DFT results

Q: What does GGA-PBEsol give for V₂IrC [P6₃/mmc]?
A: The bulk elastic modulus is 298 GPa.

Q: What does r²SCAN give for Pb₂Zr₃O₈ [C2/m]?
A: The bulk elastic modulus is 70 GPa.

Q: What does GGA-PBEsol give for Ni₇PtAl₄ [Pm]?
A: The bulk elastic modulus is 195 GPa.

Task: estimate the PET-OMat-S (machine-learned potential) result for Na₄Al₂Sc₂Te₃Se₅ [Cm].
Answer: bulk elastic modulus 37 GPa

Task: estimate the SevenNet-l3i5 (machine-learned potential) result for Be₂Si₂PAs₃ [C2].
Answer: bulk elastic modulus 89 GPa

Q: What does MACE-MPA-0 (machine-learned potential) give for SrCuGa₂Al [I4̄m2]?
A: The bulk elastic modulus is 55 GPa.

Q: What does GGA-PBEsol give for Ag₄Zn [C2/m]?
A: The bulk elastic modulus is 118 GPa.

Q: What does r²SCAN give for AgAu₃In₈ [P422]?
A: The bulk elastic modulus is 69 GPa.

Task: estimate the GGA-PBEsol result for Sr₂PbSnO₆ [P2₁/c].
Answer: bulk elastic modulus 132 GPa

Task: estimate the PET-OMat-S (machine-learned potential) result for Y2CrCo2Al [C2/m].
Answer: bulk elastic modulus 84 GPa

Task: estimate the PET-OMat-S (machine-learned potential) result for scheelite strontium tungsten oxide.
Answer: bulk elastic modulus 62 GPa
In experiments on it, the bulk modulus is 64 GPa.

Q: What does r²SCAN give for Ti2Co3IrPt2 [C2/m] (remark: doubtful)?
A: The bulk elastic modulus is 224 GPa.

Q: What does HSE give for Ti₂NbP [Cmcm]?
A: The bulk elastic modulus is 184 GPa.

Q: What does r²SCAN give for Sc6GeTe5 [C2/m]?
A: The bulk elastic modulus is 65 GPa.

Task: estimate the PET-MAD-S 1.6 (machine-learned potential) result for Y₂Ga₆As₃N₅ [Amm2].
Answer: bulk elastic modulus 114 GPa

Task: estimate the GGA-PBEsol result for Ir₃ZnGa₂ [P4/mmm].
Answer: bulk elastic modulus 244 GPa